{"compound": "As2SSe2", "space_group": "C2/m", "system": "pressure: 1 GPa", "method": "r²SCAN+D3(BJ)", "average electron effective mass [m0]": 0.16}
{"compound": "Be3HgS4", "space_group": "P-43m", "method": "PBEsol", "average electron effective mass [m0]": 0.21}
{"compound": "H6MgSr2", "space_group": "P-3m1", "system": "ε_[11-20] = -1%, uniaxial", "method": "mBEEF", "remark": "doubtful", "average electron effective mass [m0]": 0.45}
{"compound": "monoclinic benzene (C6H6)", "space_group": "P2_1/c", "system": "biaxially strained by +3% in the (001) plane, cell otherwise fixed", "method": "optB88-vdW", "remark": "doubtful", "average electron effective mass [m0]": 1.66}
{"compound": "Be3S5Se2Zn4", "space_group": "R3m", "system": "strained +4.5% in shear between [1-100] and [0001]", "method": "r2SCAN", "average electron effective mass [m0]": 0.27}
{"compound": "CaAlCl5", "space_group": "C2/c", "method": "PBEsol", "average electron effective mass [m0]": 0.76}
{"compound": "ordered Mo0.5W0.5N2", "space_group": "P-6m2", "system": "biaxially strained by +3% in the (11-20) plane, cell otherwise fixed", "method": "HSE06", "average electron effective mass [m0]": 0.61}
{"compound": "AgFPbSe", "space_group": "P4/nmm", "system": "biaxially strained by +2% in the (001) plane, cell otherwise fixed", "method": "r2SCAN", "remark": "doubtful: two programs disagree under PBEsol", "average electron effective mass [m0]": 0.71}
{"compound": "CClN", "space_group": "Pmmn", "system": "pressure: 1.5 GPa", "method": "TASK", "average electron effective mass [m0]": 1.07}
{"compound": "O4PSc", "space_group": "P6_222", "system": "at the lattice parameters of AlPO4", "method": "r2SCAN", "average electron effective mass [m0]": 0.63}
{"compound": "C38H52N2Te2", "space_group": "P-1", "method": "r²SCAN+D4", "average electron effective mass [m0]": 2.07}
{"compound": "Ga2O5Si", "space_group": "Pnma", "method": "r2SCAN", "average electron effective mass [m0]": 0.36}
{"compound": "MoO8V2", "space_group": "Cmm2", "system": "ε_[100] = +0.75%, uniaxial", "method": "GLLB-SC", "average electron effective mass [m0]": 1.08}
{"compound": "AsLi2S4Tl", "space_group": "I-42m", "system": "biaxially strained by +1.5% in the (100) plane", "method": "SCAN", "average electron effective mass [m0]": 0.84}
{"compound": "ClCrS", "space_group": "Pmmn", "method": "rev-vdW-DF2", "average electron effective mass [m0]": 0.39}
{"compound": "AgCs2F6Rh", "space_group": "Fm-3m", "method": "HLE17", "average electron effective mass [m0]": 1.36}
{"compound": "SiC", "space_group": "P3m1", "system": "-2% uniaxial strain along [1-100]", "method": "EV93", "average electron effective mass [m0]": 0.36, "measured": "unstrained SiC (α, wurtzite, P63mc): electron mass 0.6 m_e"}
{"compound": "AgAlMg2Te4", "space_group": "I-42m", "system": "biaxially strained by -0.5% in the (100) plane", "method": "PBEsol", "average electron effective mass [m0]": 0.14}
{"compound": "ordered Ga0.5Al0.375In0.125As0.75P0.25", "space_group": "Cm", "method": "r2SCAN", "average electron effective mass [m0]": 0.18}
{"compound": "CsH3O10S2Zn2", "space_group": "C2/m", "method": "HLE17", "average electron effective mass [m0]": 0.61}
{"compound": "Al6SSe3Te2", "space_group": "P3m1", "system": "biaxially strained by -1% in the (0001) plane", "method": "PBEsol+D3", "average electron effective mass [m0]": 0.45}
{"compound": "Li2NbVSe4", "space_group": "P-6m2", "method": "PBEsol", "average electron effective mass [m0]": 1.00}
{"compound": "BaLiTe3Y", "space_group": "P2_1/m", "method": "HSE06", "average electron effective mass [m0]": 0.39}
{"compound": "BeMgS6Zn4", "space_group": "Cm", "system": "ε_[100] = -2%, uniaxial", "method": "HSE06", "average electron effective mass [m0]": 0.24}
{"compound": "ordered Mg0.5Cd0.25Zn0.25O", "space_group": "P3m1", "system": "biaxially strained by +2.4% in the (0001) plane, cell otherwise fixed", "method": "HISS", "average electron effective mass [m0]": 0.39}
{"compound": "Al2SeS", "space_group": "P21/m", "system": "on the lattice of Ga2SeS", "method": "rev-vdW-DF2", "remark": "doubtful", "average electron effective mass [m0]": 0.42}
{"compound": "M'-type O4TaY", "system": "strained +2.4% in shear between [010] and [001]", "method": "HSE06", "average electron effective mass [m0]": 1.65}
{"compound": "BeO", "space_group": "P42/mnm", "system": "-3% uniaxial strain along [100]", "method": "r²SCAN-L", "average electron effective mass [m0]": 0.60}
{"compound": "Au2SSe2Si", "space_group": "Cmc2_1", "method": "HSE06", "remark": "doubtful: it relaxed to a cell whose proportions differ from the given one's by over 8%", "average electron effective mass [m0]": 0.76}
{"compound": "Rb2HfClBr5", "space_group": "I4mm", "method": "r2SCAN", "remark": "doubtful", "average electron effective mass [m0]": 1.41}
{"compound": "Cl2F3GeI", "space_group": "Cmce", "method": "r²SCAN+rVV10", "average electron effective mass [m0]": 1.00}
{"compound": "AlNbO6Sr2", "space_group": "Fm-3m", "system": "biaxially strained by +3% in the (001) plane", "method": "AM05", "average electron effective mass [m0]": 0.91}